DFT-r2SCAN predicts that interstitial H in amorphous In-Al-Zn oxide (In:Al:Zn = 3:1:2) (mean over O sites bonded to 1 In + 1 Al + 2 Zn) (remark: a learned potential made the glass; not checked against measurements) has an energy relative to the average O site, charge +1 of 0.16 eV.